Simulation summary

Crystal & System & Method & Remark & Average position of the lowest majority-spin Nb d state in the conduction band above E_VBM [eV] & low-energy edge of the first majority-spin niobium d level in the conduction band, referenced to the valence band top [eV] & Maximum energy of the lowest majority-spin Nb d-like conduction-band resonance above E_VBM [eV] & Occupied fraction of the lowest Nb d-derived majority-spin level inside the conduction band [%] & Nb character of the lowest majority spin Nb d-derived conduction-band level [%] \\
\hline
substitutionally Nb-doped MgZnO2 (Pmc21, 6.25% of Mg sites, 1.3×10²¹ cm⁻³) & ordered alloy, periodically repeated neutral dopants, lattice constants fixed at the undoped r2SCAN values, no SOC & TASK on r2SCAN geometries & not checked against measurements & 5.51 & 5.36 & 5.68 & 0.0 & 65 \\